DFT results

compound  space group  system  theory  remark  result
MgAl2O4 spinel  -  Ti-on-Al substitution  DD-RSH-CAM  this method missed its lab check  most positive stable charge 1 e; minimum stable charge state -1 e
Al2SbAs  P-4m2  Cd on Al's site, an ordered alloy  r2SCAN+rVV10 with HSE06 band edges  a further charge may be stable; this method missed its lab check  most positive stable charge 0.00 e; minimum stable charge state -1 e
3R-MoS2  #160  Au interstitial defect  r2SCAN+rVV10 with HSE06 band edges  a lower state may be missing; a further charge may be stable  most positive stable charge 1 e; minimum stable charge state 0.00 e
galena (PbS)  #225  Pt-on-Pb substitution  r2SCAN+rVV10 with HSE06 band edges  a charge may not be stable; this method missed its lab check  most positive stable charge 2 e
rutile SnO2  P42/mnm  Ca on Sn's site  DD-RSH-CAM  a further charge may be stable  most positive stable charge 0.00 e
YAl3N4  #8  Li interstitial defect, chemically ordered alloy  r2SCAN with HSE06 band edges  a lower state may be missing  most positive stable charge 1 e; minimum stable charge state 0.00 e
monoclinic ZrO2  -  In-on-Zr substitution  DD-RSH-CAM  a further charge may be stable; this method missed its lab check  most positive stable charge 1 e; minimum stable charge state -1 e
luzonite-type Ga3AlAs4  -  Ru interstitial defect, chemically ordered alloy  HSE06  a lower state may be missing; this method missed its lab check  most positive stable charge 2 e; minimum stable charge state 0.00 e
tetragonal MgF2  -  Pt interstitial defect  DD-RSH-CAM  a further charge may be stable; a lower state may be missing; the carriers may be the host's own; a charge may not be stable; this method missed its lab check  most positive stable charge 4 e
InAl3P4  P-43m  interstitial Cl, an ordered alloy  r2SCAN with HSE06 band edges  a lower state may be missing; the guest may have taken a host atom's site; a charge may not be stable; a further charge may be stable  most positive stable charge 3 e
ZnTe  -  Rh-on-Zn substitution  HSE06  a charge may not be stable  most positive stable charge 1 e
cubic SrTiO3  -  Ca-on-Sr substitution  DD-RSH-CAM  the carriers may be the host's own; a charge may not be stable  most positive stable charge 2 e
wurtzite BeO  #186  Ag interstitial defect  HSE06  a lower state may be missing; the carriers may be the host's own; a charge may not be stable; a further charge may be stable; this method missed its lab check  most positive stable charge 3 e
InAlP2  #115  N interstitial defect  HSE06  a lower state may be missing; this method missed its lab check  most positive stable charge 1 e; minimum stable charge state -1 e
Mg3CdTe4  #215  Fe-on-Mg substitution, chemically ordered alloy  r2SCAN+rVV10 with HSE06 band edges  this method missed its lab check  most positive stable charge 1 e; minimum stable charge state -1 e
Al8SbAs7  F-43m  Si on Sb's site, an ordered alloy  HSE06  not checked against measurements  most positive stable charge 0.00 e; minimum stable charge state -1 e